Computed values

Ag<sub>3</sub>ClBr<sub>2</sub> [P-3m1] was studied in RPBE, where its bulk modulus B equals 29 GPa.